Simulation summary

the aqueous cleavage of the Si-O bond of Si(CH2Cl)(OH)2-OSiH3 (a cluster model of a low-k film or a silane's monolayer) by HF, 3 further explicit waters, etchant at 1 mol/L, associative path by ωB97M-V/SMD//B3LYP-D4 (remark: this method missed its lab check; the change with temperature is unreliable) → overall free-energy barrier ΔG‡ (80 °C, largest climb from the reactants or any earlier minimum) 65.8 kJ/mol, log10 of the Eyring rate constant per bond (s⁻¹) at 80 °C and 1 M etchant 3.1
gas-phase ligand exchange IrCp(CO)2 + AlH3 → IrH(CO)2 + AlH2Cp by CCSD(T)//ωB97X-D3(BJ) (remark: not checked against measurements) → molar reaction enthalpy Δ_rH at T = 298 K 137.8 kJ/mol
Ta-Ir compound TaIr (Pmma), r2SCAN-optimized geometry with lattice parameters b < c < a by r²SCAN + Boltzmann transport with a constant mean free path (remark: this method missed its lab check; a component's sign depends on the scattering that is assumed; the bands' parts of the mean Hall coefficient nearly cancel, so unequal scattering could change even its sign) → ordinary R_H at 295 K (H ∥ a, low-field limit, negative if electron-like) -0.310 ×10⁻¹⁰ m³/C, ordinary Hall effect (OHE) coefficient in a weak b-axis magnetic field at 295 K (negative for electrons) 0.600 ×10⁻¹⁰ m³/C, ordinary weak-field Hall coefficient at 295 K with the field along the c axis (negative for electron-like carriers) 0.876 ×10⁻¹⁰ m³/C, ordinary R_H at 295 K (low-field limit, directional average, negative if electron-like) 0.389 ×10⁻¹⁰ m³/C
single ruthenium adatom on a pseudomorphic iridium monolayer on ruthenium (0001) by transition-state theory on r²SCAN+rVV10 (remark: not checked against measurements; functionals disagree on its spin; the added element's arrangement is assumed) → per-path rate constant for hopping in the lowest-barrier direction at 25 °C 1.3e+08 s⁻¹, per-path rate constant for hopping in the lowest-barrier direction at 100 °C 9e+08 s⁻¹, per-path rate constant for hopping in the lowest-barrier direction at 250 °C 8.5e+09 s⁻¹, per-path rate constant for hopping in the lowest-barrier direction at 400 °C 3e+10 s⁻¹
amorphous In-Ga oxide (In:Ga = 1:1), O atom (bonded to 2 In and 1 Ga; 2.99 Å from the defect) at an O vacancy holding one H (charge +1; as H on metal; the missing O was bonded to 2 In and 1 Ga; nearest metals In at 1.8 Å, In at 2.0 Å, Ga at 2.8 Å, In at 3.6 Å and Ga at 3.7 Å) by r²SCAN (remark: such values missed their lab check; a learned potential made the glass; includes a lasting rearrangement of the glass) → ¹⁷O QCC (C_Q) 4.48 MHz, asymmetry parameter η of the electric field gradient tensor 0.59
zincite (ZnO), V_Zn–Cu_Zn pair, charge 0, spin 3/2, about C1 symmetry, nucleus: O with 1 Cu at 1.82 Å and 2 Zn at 1.95 Å, 1.82 Å from the atom with the most spin by HSE06 (remark: sensitive to the k-mesh) → p-orbital spin population in the atom's PAW sphere 0.371 electrons
ordered Ge0.25Si0.75 (P-4m2), vanadium atom occupying a Ge lattice site, ordered alloy by r²SCAN with HSE06 band edges (remark: this method missed its lab check) → maximum stable charge state, q_max 0.00 e, lowest stable charge state q -1 e
gaseous MoCl2(OH)⁻, quintet, anion of: dichloro(hydroxo)molybdenum by ωB97X-D3(BJ) → Mo Hirshfeld charge 0.28 e, lowest net atomic charge on Cl from Hirshfeld population analysis -0.47 e, most positive Hirshfeld charge on a single Cl atom -0.45 e, Hirshfeld partial charge of the OH fragment -0.36 e, Hirshfeld spin on Mo 3.60, minimum Hirshfeld atomic spin population ρ_s(Cl) 0.12